DFT (PBEsol) predicts that double perovskite Ba2YSbO6 (Fm-3m) (+4.5% shear strain between [110] and [001]) has a mean electron effective mass of 0.41 electron masses.

DFT (PBEsol) gives LiCuHgSiS$_{4}$ (I$\bar{4}$, No. 82) a mean electron effective mass of 0.21 electron masses.

AK13 predicts that GaAl$_{4}$As$_{2}$Sb$_{3}$ (I$\bar{4}$m2, No. 119) (under biaxial strain of -1.5% in the (001) plane) has a mean electron effective mass of 0.27 electron masses.

r2SCAN meta-GGA predicts that PbMg4S3Se2 (Imm2) has a mean electron effective mass of 1.23 electron masses.

DFT (PBEsol) gives YScTl2Se4 (P2/m) a mean electron effective mass of 0.71 electron masses.

WC predicts that BaCaBiBr (R$\bar{3}$m, No. 166) has a mean electron effective mass of 0.21 electron masses.

r2SCAN+rVV10 gives AlBN$_{2}$ (Pmm2, No. 25) a mean electron effective mass of 0.47 electron masses.

HISS gives Cu2MnTiS4 (Fmm2) (on the lattice of Cu2MnZrS4) a mean electron effective mass of 0.88 electron masses.

r2SCAN meta-GGA predicts that InGa$_{4}$N$_{5}$ (Cm, No. 8) has a mean electron effective mass of 0.14 electron masses.

r2SCAN+D3(BJ) gives CTe2 (Pnma) a mean electron effective mass of 0.87 electron masses.

MS2 predicts that low cristobalite (silica) has a mean electron effective mass of 0.52 electron masses. Experimentally, SiO2 (amorphous) has an electron mass of 0.5 m_e (film, tunnelling effective mass, thermally grown thin oxide, Fowler-Nordheim tunnelling).

HISS predicts that C$_{16}$H$_{16}$N$_{2}$Se$_{4}$ (P$\bar{1}$, No. 2) has a mean electron effective mass of 1.85 electron masses.